Calculated properties

Ta2V4CN2 [C2], on the lattice of Ta2Nb4CN2 / r2SCAN / mean NN distance: 2.108 Å / average V-site bond length (3 nearest neighbors): 2.156 Å
SrMg2As2 [P-3m1, trigonal], +4.5% strain along [0001], no Poisson relaxation / PBEsol / mean NN distance: 2.790 Å / shortest bond length from As to its first coordination sphere: 2.676 Å / longest As bond length in the first coordination shell: 2.794 Å
Ba2SrNa [F-43m], on the lattice of Ba2SrCa / r2SCAN / mean NN distance: 4.179 Å / average Na-site bond length (8 nearest neighbors): 4.179 Å
K2TlCl3 [Immm], +1.5% biaxial strain in the (100) plane, other dimensions held / HSE06 / mean NN distance: 3.205 Å / shortest bond length from Tl to its first coordination sphere: 3.248 Å / longest Tl bond length in the first coordination shell: 3.276 Å
Sn3S2Se [Immm, orthorhombic], lattice fixed to that of Pb3S2Se / r2SCAN / mean NN distance: 2.987 Å / average Sn-site bond length (6 nearest neighbors): 3.022 Å
In5N2PAs2 [R3m, rhombohedral], under biaxial strain of +2.4% in the (0001) plane, other dimensions fixed / r2SCAN / mean NN distance: 2.391 Å / shortest bond length from As to its first coordination sphere: 2.578 Å / longest As bond length in the first coordination shell: 2.681 Å
Pt4S7Te [R3m], on the lattice of Mo4S7Te / PBEsol / mean NN distance: 2.364 Å / average distance from the Pt site to its first coordination shell: 2.349 Å
Mo2SnC [P-6m2, hexagonal], lattice fixed to that of Mo2GaC / r2SCAN / mean NN distance: 2.304 Å / average Sn-site bond length (12 nearest neighbors): 2.847 Å
Cs4Ca2Te3S [Cm, monoclinic], shear strain of +4.5% between the [001] and [010] directions / r2SCAN / mean NN distance: 3.187 Å / shortest bond length from Te to its first coordination sphere: 3.029 Å / longest Te bond length in the first coordination shell: 3.086 Å
tetragonal BaTiO3, under biaxial strain of -2.4% in the (110) plane, other dimensions fixed / r2SCAN / mean NN distance: 2.077 Å
InP, shear strain of +3.6% between the [110] and [001] directions / r2SCAN / mean NN distance: 2.543 Å / shortest bond length from P to its first coordination sphere: 2.543 Å / longest P bond length in the first coordination shell: 2.572 Å
Pd5Ge [R32], on the lattice of Pd5Sn / r2SCAN / mean NN distance: 2.785 Å / average Ge-site bond length (12 nearest neighbors): 2.804 Å
Cu2PtNi [Pmmm, orthorhombic], lattice fixed to that of Ru2PtNi / PBEsol / mean NN distance: 2.565 Å / average Cu-site bond length (12 nearest neighbors): 2.646 Å
Sc3NiCu2 [P4/mmm, tetragonal], lattice fixed to that of Sc3NiZn2 / r2SCAN / mean NN distance: 2.820 Å / average Cu-site bond length (14 nearest neighbors): 3.033 Å
MgHg3S2Se2 [R3m, rhombohedral], lattice fixed to that of MgCd3S2Se2 / r2SCAN / mean NN distance: 2.562 Å / average Hg-site bond length (4 nearest neighbors): 2.603 Å
CaS [P63/mmc, hexagonal], +1% strain along [11-20], no Poisson relaxation / r2SCAN / mean NN distance: 2.871 Å / shortest bond length from S to its first coordination sphere: 2.871 Å / longest S bond length in the first coordination shell: 2.879 Å
NaBrF2 [P63/mmc], -1.5% uniaxial strain along [0001], other dimensions held / r2SCAN / mean NN distance: 2.079 Å / shortest bond length from Br to its first coordination sphere: 1.986 Å / longest Br bond length in the first coordination shell: 1.986 Å
ordered In1.5Ga0.5Se3 [R3, rhombohedral], lattice fixed to that of In3GaS6 / r2SCAN / mean NN distance: 2.501 Å / average Se-site bond length (4 nearest neighbors): 2.601 Å
N [P63/mmc, hexagonal], +4.5% strain along [11-20], no Poisson relaxation / HSE06+D3 / mean NN distance: 1.102 Å / shortest bond length from N to its first coordination sphere: 1.102 Å / longest N bond length in the first coordination shell: 1.102 Å
Rb3CuI2 [Immm], +1.5% biaxial strain in the (001) plane, other dimensions held / HSE06 / mean NN distance: 3.717 Å / shortest bond length from Rb to its first coordination sphere: 3.703 Å / longest Rb bond length in the first coordination shell: 3.759 Å
CuAl3As2Se2 [P-4m2, tetragonal], lattice fixed to that of CuAl3As2Te2 / r2SCAN / mean NN distance: 2.530 Å / average Se-site bond length (4 nearest neighbors): 2.533 Å
ordered Hf0.5Zr0.5O2 [P-4m2, tetragonal], shear strain of +4.5% between the [001] and [110] directions / r2SCAN / mean NN distance: 2.058 Å / shortest bond length from Zr to its first coordination sphere: 2.065 Å / longest Zr bond length in the first coordination shell: 2.071 Å
kesterite-type Cu2ZnSnSe4, shear strain of +3% between the [110] and [001] directions / r2SCAN / mean NN distance: 2.436 Å / shortest bond length from Cu to its first coordination sphere: 2.407 Å / longest Cu bond length in the first coordination shell: 2.421 Å
InAlPAs [Pmm2], -3.6% biaxial strain in the (010) plane, other dimensions held / r2SCAN / mean NN distance: 2.394 Å / shortest bond length from In to its first coordination sphere: 2.499 Å / longest In bond length in the first coordination shell: 2.546 Å